Computed values

Within HSE06, LaZnGa₂ in R3̄m, No. 166 is found to have a density of states N(E) averaged over approximately EF ± 0.2 eV of 0.307 states/eV per atom and an average Fermi velocity of 6.802 10⁵ m/s.
WPtAg in P4/nmm, No. 129 (+2.4% biaxial strain parallel to (001)) was studied in HSEsol, where its density of states N(E) averaged over approximately EF ± 0.2 eV equals 0.337 states/eV per atom, its energy difference ΔE with respect to the unstrained lattice equals 19.57 meV per atom and its avg. in-plane stress (+ = tension) equals 8.501 GPa.
Within LDA, YScPd₂ in Fm3̄m, No. 225 (cell parameters taken from YScCu₂) is found to have a density of states N(E) averaged over approximately EF ± 0.2 eV of 0.654 states/eV per atom and an average Fermi velocity of 6.066 10⁵ m/s.
W₂RuPt in P4/mmm, No. 123 was studied in MS-B86bl, where its density of states N(E) averaged over approximately EF ± 0.2 eV equals 0.485 states/eV per atom and its average Fermi velocity equals 6.386 10⁵ m/s.
Ti3RuCu4 in P4/mmm was studied in AM05, where its density of states N(E) averaged over approximately EF ± 0.2 eV equals 0.554 states/eV per atom and its largest local spin magnetic moment μ_spin equals 0.010 Bohr magnetons.
Within MS-PBEl, InGa₂N₂As in Imm2, No. 44 (+1.5% biaxial strain parallel to (001)) is found to have a density of states N(E) averaged over approximately EF ± 0.2 eV of 0.127 states/eV per atom, an energy difference ΔE with respect to the unstrained lattice of 2.802 meV per atom and an avg. in-plane stress (+ = tension) of 1.764 GPa.
TiVNi in I4mm was studied in LDA, where its density of states N(E) averaged over approximately EF ± 0.2 eV equals 1.121 states/eV per atom and its average Fermi velocity equals 2.287 10⁵ m/s.
Within r2SCAN+SOC, HfFe₅ in F4̄3m, No. 216 (external pressure of 5 GPa) is found to have a density of states N(E) averaged over approximately EF ± 0.2 eV of 0.376 states/eV per atom, a largest local spin magnetic moment μ_spin of 3.031 Bohr magnetons and a largest magnitude of the atomic orbital moment μL of 0.044 Bohr magnetons.
HfNi₅ in Cmmm, No. 65 was studied in rev-vdW-DF2 (remark: doubtful: the average over energy may be far from the value at the Fermi level itself, and can even change the other way), where its density of states N(E) averaged over approximately EF ± 0.2 eV equals 0.996 states/eV per atom.
cobalt monosilicide in Pnma, No. 62 (+1.2% biaxial strain parallel to (001)) was studied in SG4, where its density of states N(E) averaged over approximately EF ± 0.2 eV equals 0.666 states/eV per atom, its energy difference ΔE with respect to the unstrained lattice equals 3.550 meV per atom and its avg. in-plane stress (+ = tension) equals 4.117 GPa.
Within HSEsol, ZrNb₃C₄ in Pmmm, No. 47 is found to have a density of states N(E) averaged over approximately EF ± 0.2 eV of 0.283 states/eV per atom.
Within HSE06, RbZn5 in P6/mmm is found to have a density of states N(E) averaged over approximately EF ± 0.2 eV of 0.354 states/eV per atom.
molybdenum phosphide in P6̄m2, No. 187 (+1% biaxial strain parallel to (0001)) was studied in PBEsol, where its density of states N(E) averaged over approximately EF ± 0.2 eV equals 0.413 states/eV per atom, its average Fermi velocity equals 5.955 10⁵ m/s, its isotropically averaged Drude plasma energy equals 5.439 eV, its bare in-plane plasma frequency ωp,ab equals 5.181 eV, its ħω_p,c equals 5.921 eV and its product of resistivity and electron mean free path, averaged over directions equals 11.10 10⁻¹⁶ Ω m².
Within N12, Pd₃Ag in Cmmm, No. 65 is found to have a density of states N(E) averaged over approximately EF ± 0.2 eV of 1.131 states/eV per atom and an average Fermi velocity of 3.240 10⁵ m/s.
YCuMnGe2 in I-4m2 (+1.5% uniaxial strain along [110], other dimensions held) was studied in HISS, where its density of states N(E) averaged over approximately EF ± 0.2 eV equals 0.308 states/eV per atom, its near-EF spin polarization equals -49.91 %, its largest local spin magnetic moment μ_spin equals 4.237 Bohr magnetons, its energy difference ΔE with respect to the unstrained lattice equals 1.945 meV per atom and its uniaxial stress (tension positive) equals 2.253 GPa.
MgRh₂B₂ in I4/mmm, No. 139 was studied in TM, where its density of states N(E) averaged over approximately EF ± 0.2 eV equals 0.141 states/eV per atom.
Heusler HfCo₂Ga (uniaxial [111] strain of -1%) was studied in LDA (VWN), where its density of states N(E) averaged over approximately EF ± 0.2 eV equals 0.643 states/eV per atom, its average Fermi velocity equals 2.926 10⁵ m/s, its near-EF spin polarization equals 25.08 % and its largest local spin magnetic moment μ_spin equals 0.448 Bohr magnetons.
Within MS-B86bl, Ru₂PtAl₃ in Cmmm, No. 65 (external pressure of 1.5 GPa) is found to have a density of states N(E) averaged over approximately EF ± 0.2 eV of 0.239 states/eV per atom.
Within BLYP, Mg3Cu4Al in P4/mmm (on the lattice of Mg3Rh4Al) is found to have a density of states N(E) averaged over approximately EF ± 0.2 eV of 0.266 states/eV per atom.
Within PBEsol, TiCo₂In in Fm3̄m, No. 225 is found to have a density of states N(E) averaged over approximately EF ± 0.2 eV of 0.462 states/eV per atom, an average Fermi velocity of 3.111 10⁵ m/s, a near-EF spin polarization of 69.07 % and a largest local spin magnetic moment μ_spin of 0.638 Bohr magnetons.
Fe₃PbGe₂ in P6̄m2, No. 187 (cell parameters taken from Fe₃Sn₂Pb) was studied in r2SCAN+rVV10, where its density of states N(E) averaged over approximately EF ± 0.2 eV equals 0.598 states/eV per atom, its near-EF spin polarization equals -21.29 % and its largest local spin magnetic moment μ_spin equals 2.881 Bohr magnetons.
Nd2BiO2 in I4/mmm was studied in r2SCAN, where its density of states N(E) averaged over approximately EF ± 0.2 eV equals 1.390 states/eV per atom, its near-EF spin polarization equals 90.75 % and its largest local spin magnetic moment μ_spin equals 2.999 Bohr magnetons.
Within vdW-DF2, YGa₂Ge₂ in P3̄m1, No. 164 (cell parameters taken from YAl₂Ge₂) is found to have a density of states N(E) averaged over approximately EF ± 0.2 eV of 0.363 states/eV per atom.
Ba₂Au₃Pb in Pmm2, No. 25 was studied in PBEsol+D3(BJ), where its density of states N(E) averaged over approximately EF ± 0.2 eV equals 0.488 states/eV per atom.